Simulation summary

formula & theory & result \\
\hline
P4/nmm Ta2Se(001) on F-43m GaSb(110) & r2SCAN+rVV10 & shortest distance across 3.60 Å; interface dipole -0.263 eV \\
Ni2B(110) on top of Ba2OTe(001) & r2SCAN+rVV10 & shortest distance across 2.64 Å; interface dipole 2.62 eV \\
YbSi2(10-11) on top of InS(100) & r2SCAN+rVV10 & shortest distance across 2.17 Å; interface dipole -1.09 eV \\
NdSb(100) on top of MgTe2(100) & r2SCAN+rVV10 & shortest distance across 2.91 Å; interface dipole -0.301 eV \\
hexagonal La(0001) on top of CaO(100) & r2SCAN+rVV10 & shortest distance across 2.59 Å; interface dipole 2.43 eV \\
MgB2(10-11) on top of Na2HgO2(110) & r2SCAN+rVV10 & shortest distance across 1.42 Å; interface dipole 0.745 eV \\
Rh(111) on top of Ba3P2O8(0001) & r2SCAN+rVV10 & shortest distance across 2.72 Å; interface dipole 2.93 eV \\
Al(100) on top of tetragonal ZrO2(100), coincidence cell 4 & r2SCAN+rVV10 & shortest distance across 1.82 Å; interface dipole 1.93 eV \\
WSi2(001) on top of IrSb3(110) & r2SCAN+rVV10 & shortest distance across 2.25 Å \\
V3Si(100) on top of SrSi6N8(100) & r2SCAN+rVV10 & shortest distance across 1.91 Å; interface dipole -1.07 eV \\
NbRh3(110) on top of Cu2GeS3(010) & r2SCAN+rVV10 & shortest distance across 2.35 Å; interface dipole -0.911 eV \\
Fe(110) on top of ZnTe(110) & r2SCAN+rVV10 & shortest distance across 2.42 Å; interface dipole 0.828 eV \\
ZrMo2(100) on top of orthorhombic BaTiO3(010) & r2SCAN+rVV10 & shortest distance across 2.05 Å; interface dipole -0.126 eV \\
ScAl3(100) on top of Mg2NF(001) & r2SCAN+rVV10 & shortest distance across 2.20 Å; interface dipole 1.44 eV \\
KLaS2(10-14) on top of Si(100) & r2SCAN+rVV10 & shortest distance across 2.21 Å; interface dipole -1.44 eV \\
HfN(100) on top of cubic GaN(100) & r2SCAN+rVV10 & shortest distance across 2.21 Å; interface dipole -5.09 eV \\
MnPt(001) on top of ZnTe(100) & r2SCAN+rVV10 & shortest distance across 2.54 Å; interface dipole -0.582 eV \\
Pd(100) on top of CaZrO3(010) & r2SCAN+rVV10 & shortest distance across 2.10 Å; interface dipole 0.825 eV \\
Ru(0001) on top of BaBr2(001) & r2SCAN+rVV10 & shortest distance across 2.65 Å; interface dipole 1.80 eV \\
Al(111) on top of MgAl2O4(111), coincidence cell 3 & r2SCAN+rVV10 & shortest distance across 1.84 Å; interface dipole 3.69 eV \\
IrO2(110) on top of orthorhombic BaTiO3(100) & r2SCAN+rVV10 & shortest distance across 1.91 Å; interface dipole 0.646 eV \\
Si(110) on top of CrSi2(10-10) & r2SCAN+rVV10 & shortest distance across 2.28 Å \\
Na(110) on top of GeSb2Te4(0001) & r2SCAN+rVV10 & shortest distance across 3.04 Å; interface dipole -1.18 eV \\
Pnma Ni2Si(101) on I4/mmm Na2HgO2(110) & r2SCAN+rVV10 & shortest distance across 1.64 Å; interface dipole 1.69 eV \\